Computed values

compound & symmetry & method & result \\
\hline
ZrSiSe & P4/nmm & PBEsol & phonon-limited electrical resistivity at 300 K in the lowest-resistivity direction 15.18 μΩ-cm; maximum-to-minimum directional resistivity ratio 3.48; line resistivity at 8 nm linewidth and 300 K (square cross-section) 66.4 μΩ-cm \\
KPt2Te2 & P63/mmc & PBEsol & phonon-limited electrical resistivity at 300 K in the lowest-resistivity direction 20.62 μΩ-cm; maximum-to-minimum directional resistivity ratio 7.54; phonon contribution to the electrical resistivity at 77 K (Ziman formula) 5.85 μΩ-cm; relative temperature coefficient of the electron-phonon resistivity, d(ln ρ)/dT, at 300 K 0.35 % per K; τ_Drude(300 K) 17.3 fs; plasma frequency (PBEsol) 3.12 eV \\